Simulation summary

| Formula | Symmetry | Method | ΔH_f [eV/atom] |
|---|---|---|---|
| AgRuTaO5 | P21/c | DFT (r2SCAN) | -1.8 |
| W2CoB2 | P4/mbm | DFT (r2SCAN) | -0.3 |
| strontium lanthanum scandium nitride (Sr3LaScN4) | P21/c | DFT (r2SCAN) | -1.2 |
| Y2Te2S | Fddd | r2SCAN+rVV10 | -1.9 |
| platinum gold molybdenum oxide (PtAu2MoO6) | Pbca | DFT (r2SCAN) | -1.0 |
| TiSi3 | Cmcm | DFT (r2SCAN) | -0.3 |
| ScFe2Ir4Zn | P4/mmm | DFT (r2SCAN) | -0.4 |
| WOI2 | Cmce | r2SCAN+rVV10 | -0.8 |
| thallium titanium oxide (Tl2TiO5) | Pnma | r2SCAN+U+rVV10 | -1.7 |
| magnesium aluminum sulfide (MgAl2S4) | I-4 | r2SCANh | -1.4 |
| BaScCo3 | P3m1 | DFT (r2SCAN) | -0.1 |
| iron vanadium oxide (Fe11V8O30) | P-1 | r2SCAN+U | -2.0 |
| intermetallic MgHfZn2 | Cmcm | DFT (r2SCAN) | -0.1 |
| Cu3AsP | P-3m1 | r2SCAN+rVV10 | -0.1 |
| RbNaCoMnSe3 | Cm | DFT (r2SCAN) | -1.0 |
| Ru2SiO6 | Pnma | DFT (r2SCAN) | -1.7 |